First-principles data

r²SCAN's bands fitted to HSE06's (with spin-orbit coupling) run on RbInSb4 (C2), temperature: 600, bands: hse06, carriers: electrons, doping: 19 finished: bandgap of the input band structure (HSE06 with SOC) = 1.46 eV
r²SCAN's bands fitted to HSE06's (with spin-orbit coupling) run on TlInSe2 (R3m), temperature: 300, bands: hse06, carriers: electrons, doping: 19 finished: bandgap of the input band structure (HSE06 with SOC) = 0.57 eV
r²SCAN's bands fitted to HSE06's (with spin-orbit coupling) run on PbSnS2 (P21/c), temperature: 600, bands: hse06, carriers: electrons, doping: 19 finished: bandgap of the input band structure (HSE06 with SOC) = 1.20 eV
r²SCAN's bands fitted to HSE06's (with spin-orbit coupling) run on GeS (germanium monosulfide) (R-3m), temperature: 300, bands: hse06, carriers: holes, doping: 19 finished: bandgap of the input band structure (HSE06 with SOC) = 0.41 eV
r²SCAN's bands fitted to HSE06's (with spin-orbit coupling) run on KGaAs4 (Pnma), temperature: 900, bands: hse06, carriers: holes, doping: 19 finished: bandgap of the input band structure (HSE06 with SOC) = 0.85 eV
r²SCAN's bands fitted to HSE06's (with spin-orbit coupling) run on InWO4 (C2/m), temperature: 600, bands: hse06, carriers: holes, doping: 19 finished: bandgap of the input band structure (HSE06 with SOC) = 1.80 eV
r²SCAN's bands fitted to HSE06's (with spin-orbit coupling) run on InSbO4 (indium antimonate) (P21/c), temperature: 300, bands: hse06, carriers: electrons, doping: 19 finished: bandgap of the input band structure (HSE06 with SOC) = 2.75 eV
r²SCAN's bands fitted to HSE06's (with spin-orbit coupling) run on CdTe (cadmium telluride) (P6422) finished: bandgap of the input band structure (HSE06 with SOC) = 0.81 eV
r²SCAN's bands fitted to HSE06's (with spin-orbit coupling) run on ordered Sn0.2Ge0.8Te (R3m), temperature: 600, bands: hse06, carriers: holes, doping: 19 finished: bandgap of the input band structure (HSE06 with SOC) = 0.44 eV
r²SCAN's bands fitted to HSE06's (with spin-orbit coupling) run on TlCu3S2 (Pbcn) finished: bandgap of the input band structure (HSE06 with SOC) = 0.70 eV
r²SCAN's bands fitted to HSE06's (with spin-orbit coupling) run on rhombohedral bismuth(III) telluride (R-3m), temperature: 300, bands: hse06, carriers: electrons, doping: 19 finished: bandgap of the input band structure (HSE06 with SOC) = 0.10 eV
r²SCAN's bands fitted to HSE06's (with spin-orbit coupling) run on full-Heusler Ru2TiSi finished: bandgap of the input band structure (HSE06 with SOC) = 0.71 eV
r²SCAN's bands fitted to HSE06's (with spin-orbit coupling) run on Sn2P2Se6 (tin selenohypodiphosphate) (R-3), temperature: 600, bands: hse06, carriers: holes, doping: 19 finished: bandgap of the input band structure (HSE06 with SOC) = 1.66 eV
r²SCAN's bands fitted to HSE06's (with spin-orbit coupling) run on Ca3Al2Sb4 (Pnnm), temperature: 900, bands: hse06, carriers: holes, doping: 19 finished: bandgap of the input band structure (HSE06 with SOC) = 0.46 eV
r²SCAN's bands fitted to HSE06's (with spin-orbit coupling) run on BeSnAsP (Cc) finished: bandgap of the input band structure (HSE06 with SOC) = 1.33 eV
r²SCAN's bands fitted to HSE06's (with spin-orbit coupling) run on ordered Cd0.5Zn0.5Sb2 (P41), temperature: 600, bands: hse06, carriers: electrons, doping: 19 finished: bandgap of the input band structure (HSE06 with SOC) = 1.13 eV
r²SCAN's bands fitted to HSE06's (with spin-orbit coupling) run on PdBr2 (R-3) finished: bandgap of the input band structure (HSE06 with SOC) = 2.27 eV
r²SCAN's bands fitted to HSE06's (with spin-orbit coupling) run on YScTe3Se (P-1), temperature: 600, bands: hse06, carriers: electrons, doping: 19 finished: bandgap of the input band structure (HSE06 with SOC) = 0.91 eV
r²SCAN's bands fitted to HSE06's (with spin-orbit coupling) run on Ag2Sn2Ge3P6 (I-42m), temperature: 300, bands: hse06, carriers: holes, doping: 19 finished: bandgap of the input band structure (HSE06 with SOC) = 0.46 eV
r²SCAN's bands fitted to HSE06's (with spin-orbit coupling) run on NaPbLaTe3 (Imm2), temperature: 600, bands: hse06, carriers: holes, doping: 19 finished: bandgap of the input band structure (HSE06 with SOC) = 1.62 eV
r²SCAN's bands fitted to HSE06's (with spin-orbit coupling) run on NaBiTeSe (R-3m) finished: bandgap of the input band structure (HSE06 with SOC) = 0.96 eV
r²SCAN's bands fitted to HSE06's (with spin-orbit coupling) run on Na2ZnPbSn4 (Cc), temperature: 600, bands: hse06, carriers: holes, doping: 19 finished: bandgap of the input band structure (HSE06 with SOC) = 0.49 eV
r²SCAN's bands fitted to HSE06's (with spin-orbit coupling) run on Ba4PdAs2 (Cc) finished: bandgap of the input band structure (HSE06 with SOC) = 1.31 eV
r²SCAN's bands fitted to HSE06's (with spin-orbit coupling) run on MgCd2ZnSb4 (P21), temperature: 600, bands: hse06, carriers: electrons, doping: 19 finished: bandgap of the input band structure (HSE06 with SOC) = 0.64 eV